DFT results

crystal & symmetry & case & functional & theoretical smallest direct gap [eV] \\
\hline
Rb2SiSb2 & Ibam, no. 72 & -0.5% biaxial strain in the (010) plane & DD-r2SCANH & 1.765 \\
Pt2SnSe6 & C2/m, no. 12 & -0.5% uniaxial strain along [010] & HSE06+D3(BJ) & 1.589 \\